Simulation summary

| Crystal | System | Functional | Remark | Transition level above valence band of Si0.75Ge0.25 (0/-1) [eV] |
|---|---|---|---|---|
| SiO2 on pseudomorphic Si0.75Ge0.25(110) with the in-plane lattice constant of Si | Si dangling bond (backed by three Si, a centre of the Pb family) with B in place of the Si near the interface, z = 0.8 Å into Si0.75Ge0.25, with z = 0 at interface 2 | HSE06 | one site in one model; this method missed its lab check | 0.90 |